{"formula": "Ru(tmm)(CO)3 adsorbed on Ru/Si-terminated CsCl-type RuSi(110)", "case": "tmm: trimethylenemethane", "xc": "rev-vdW-DF2", "maximum Ru–C bond distance in the adsorbate [Å]": 2.31, "adsorbate C–C bond length [Å]": 1.44, "adsorbate C–O bond length [Å]": 1.15}
{"formula": "RuCp2 adsorbed on Ru(0001) precovered with 3.8 NH per nm²", "case": "surface cell area 1.59 nm²", "xc": "rev-vdW-DF2", "maximum Ru–C bond distance in the adsorbate [Å]": 2.20, "largest C-C bond length inside the adsorbate [Å]": 1.44}